First-principles data

monoclinic HfO2, tantalum replacing hafnium neighboring sulfur replacing oxygen (TaHf–SO), charge -1, spin 1, on the O site with 3 Hf at a mean 2.08 Å, about C1 symmetry, nucleus: Ta with 6 O at 2.14 to 2.24 Å and 1 S at 2.33 Å, part of the defect and with the most spin by DD-PBE0 on HSE06 geometries (remark: transition-metal guests' couplings missed their lab check; the orbital term is left out, and may be large; the isotropic part lacks core polarization) → ¹⁸¹Ta anisotropic hyperfine parameter b (A∥ = a + 2b) 20.6 MHz
hafnium zirconium oxide (HfZrO4) (Pc, No. 7), oxygen self-interstitial neighboring tantalum replacing hafnium (O_i–Ta_Hf), polar orthorhombic phase, Hf and Zr in alternate (001) planes, charge -2, spin 1/2, about C1 symmetry, nucleus: Ta with 8 O at 2.00 to 2.65 Å, part of the defect and with the most spin by PBEsol on HSE06 geometries (remark: transition-metal guests' couplings missed their lab check; the orbital term is left out, and may be large; the isotropic part lacks core polarization) → ¹⁸¹Ta anisotropic hyperfine parameter b (A∥ = a + 2b) 53.1 MHz
monoclinic O2Zr, tantalum replacing zirconium neighboring nitrogen replacing oxygen (TaZr–NO), charge -1, spin 1/2, on the O site with 4 Zr at a mean 2.21 Å, about C1 symmetry, nucleus: Ta with 6 O at 2.06 to 2.26 Å and 1 N at 2.11 Å, part of the defect and with the most spin by DD-PBE0 on HSE06 geometries (remark: transition-metal guests' couplings missed their lab check; the orbital term is left out, and may be large; the isotropic part lacks core polarization) → ¹⁸¹Ta anisotropic hyperfine parameter b (A∥ = a + 2b) 67.2 MHz